Simulation summary

Q: What does PET-MAD (a learned potential, unrelaxed) give for the Sn impurity occupying Si site 7 in the amorphous Ti0.62Si0.38 contact film on Si (sample 3, neighbouring atoms: 6 Ti and 1 Si)?
A: The segregation energy relative to the bulk is 0.027 eV.

Q: What does HSE06 + spin-orbit coupling give for P_Ge at the a-Ti0.50(Si,Ge)0.50/Si0.5Ge0.5 interface (layer 3, site 4, neighbors: 4 Si, sample 2)?
A: The segregation energy relative to the bulk is -0.29 eV and the electron injection barrier shift is -0.210 eV.

Q: What does PET-MAD (a learned potential, unrelaxed) give for Ga for Ge in the film (site 6, with 7 Ti, 1 Ge and 1 Si as neighbours) at a contact of amorphous Ti0.50(Si,Ge)0.50 on Si0.5Ge0.5, sample 4?
A: The segregation energy relative to the bulk is 0.179 eV.

Q: What does the mean of r²SCAN and BEEF-vdW give for O/W/W/Mo(110) at +2% strain?
A: The adsorption energy of oxygen at a coverage of 1/4 ML is -4.17 eV, the ΔWF at 1/4 ML coverage is -0.07 eV and the energy to exchange the top two layers with adsorbed oxygen is 0.00 eV atom⁻¹.